DFT results

* Al2PSb in P3m1: PBEsol+D3 (remark: without LO-TO splitting) highest-frequency Γ mode without LO–TO splitting 423 cm-1
* MgNi in Pm-3m: PET-MAD-S 1.6 (machine-learned potential) (remark: without LO-TO splitting) highest-frequency Γ mode without LO–TO splitting 291 cm-1
* SrRuO3 in Pm-3m, at the lattice parameters of SrHfO3: MACE-MPA-0 (machine-learned potential) (remark: without LO-TO splitting) highest-frequency Γ mode without LO–TO splitting 347 cm-1
* In2AlAs3 in I-4m2, -3.6% biaxial strain in the (110) plane: r²SCAN (remark: without LO-TO splitting) highest-frequency Γ mode without LO–TO splitting 354 cm-1
* 1T-HfSe2 in P-3m1: CHGNet 0.3.0+D3(BJ) (machine-learned potential) (remark: without LO-TO splitting) highest-frequency Γ mode without LO–TO splitting 213 cm-1
* ZrNbCN in P4/mmm, uniaxial strain ∥ [001]: -1%: vdW-DF-cx (remark: without LO-TO splitting) highest-frequency Γ mode without LO–TO splitting 594 cm-1
* Cs2LiInBr6 in Fm-3m: SevenNet-0 (machine-learned potential) (remark: without LO-TO splitting) highest-frequency Γ mode without LO–TO splitting 170 cm-1
* GaAlP2 in R3m: GFN1-xTB (tight binding) (remark: without LO-TO splitting) highest-frequency Γ mode without LO–TO splitting 371 cm-1